DFT results

monoclinic zirconium oxide, point defect Os_Zr, charge state -1, total spin 1/2, approximate point group C1 by PBEsol on HSE06 geometries -> net spin on all the O atoms 0.21 electrons, net spin on all the Os atoms 0.77 electrons, net spin on all the Zr atoms 0.02 electrons